With HSE06 on r2SCAN+rVV10 geometries, we obtain for vacancy-compensated antipolar Pbca-HfO₂ (3.12 cation% Al, 3.12 cation% Gd, 1.56% of O sites vacant) (relaxed lattice parameters and positions (zero stress), one Hf₃₀AlGdO₆₃ SQS, no configurational averaging) (remark: not checked against measurements; 4f levels left out) a highest filled level relative to the polar Pca21 phase's (aligned at the anions) of -0.12 eV and a lowest empty level relative to the polar Pca21 phase's (aligned at the anions) of 0.29 eV.

With a collision-limit estimate on r2SCAN-D4//PBE0-D3(BJ), we obtain for the gas-phase reaction InCl3(OH2) → InCl3 + H2O (remark: not checked against measurements) a log10 of an upper bound on the high-pressure rate constant in s⁻¹ (200 °C) of 7.4, a log10 of an upper bound on the high-pressure rate constant in s⁻¹ (300 °C) of 9.0 and a log10 of an upper bound on the high-pressure rate constant in s⁻¹ (400 °C) of 10.0.

Calculations on SiI₂N(CH₃)₂* → N(CH₃)₂* + SiI₂* on Si-terminated NbSi₂(101̄2) with harmonic transition-state theory on rev-vdW-DF2 (remark: this method missed its lab check on barriers) yield a log10 of the forward rate constant in s⁻¹ (200 °C) of 7.9, a log10 of the forward rate constant in s⁻¹ (300 °C) of 8.8 and a log10 of the forward rate constant in s⁻¹ (400 °C) of 9.5.

Calculations on the etch step (*Si)2SiCl2 → the surface without it + SiCl2(g) (SiCl2 leaving; once the site has reacted with 1 HCl) on Si(100)-(2×1), with one H on each dimer atom (1.18 nm² cell) with r2SCAN+rVV10 (remark: its electronic state is in doubt; the saddle may be that of another motion) yield a zero-point correction to the activation barrier of -0.08 eV.

With HSE06 hybrid DFT, we obtain for Ga1 K1 (Pnma, No. 62) (r²SCAN geometry, b < c < a setting) (remark: this method found a gap on its coarse mesh, which may be false) a product ρλ of resistivity and mean free path (constant mean free path, along a) of 407 ×10⁻¹⁶ Ω m², a product ρλ of resistivity and mean free path (constant mean free path, along b) of 19.0 ×10⁻¹⁶ Ω m², a product ρλ of resistivity and mean free path (constant mean free path, along c) of 330 ×10⁻¹⁶ Ω m² and a product ρλ of resistivity and mean free path (constant mean free path, from the conductivity's mean over directions) of 51.5 ×10⁻¹⁶ Ω m².

Calculations on an O atom (bonded to 3 Ga; 2.53 Å from the defect) at an O vacancy (charge +2; the missing O was bonded to 3 Ga; nearest metals Ga at 2.4 Å, Ga at 2.5 Å, Ga at 2.6 Å, Ga at 3.5 Å and Ga at 3.5 Å) in amorphous Ga₂O₃ with HSE06 on r2SCAN geometries (remark: such values missed their lab check; a learned potential made the glass; includes a lasting rearrangement of the glass) yield a quadrupole coupling C_Q of ¹⁷O of 6.37 MHz.

Calculations on SiCl₄ over fluorinated c-In₂O₃(111) (bixbyite, 3.4 F_br per nm²) (molecularly adsorbed at 0.56 per nm²) with RPA@PBEsol//r2SCAN+rVV10 (remark: not checked against measurements; at best metastable, as a reacted form is lower in r2SCAN+rVV10; a bond of the surface opens) yield an adsorption energy (negative if bound) of -0.72 eV.

With r2SCAN+rVV10//rev-vdW-DF2, we obtain for decomposition of surface-bound BHOC(CH₃)(CHC(CH₃)(O)) to adsorbed acetylacetonate and adsorbed BH on ruthenium (0001) (acac: acetylacetonate) (remark: not checked against measurements) a reaction energy (each species adsorbed separately) of 0.57 eV.